Calculated properties

When extra H atom at an interstitial site near the amorphous Al2O3/amorphous SiO2 interface (depth of 3.0 Å in amorphous Al2O3 from interface 1, 1 O neighbor(s) in charge state +1, 2 Al neighbor(s) in charge state -1) is calculated with HSE (remark: one site in one model; a metastable level; includes a wider rearrangement of the stack; the H stays a proton, with its electrons on the stack's own atoms; this method missed its lab check), the ε(0/-1) − E_VBM, a-Al2O3 is 2.85 eV, the EC − Et (0/-1, a-Al2O3) is 2.59 eV, the ε(0/-1) − E_VBM, a-SiO2 is 3.36 eV and the EC − Et (0/-1, a-SiO2) is 4.11 eV.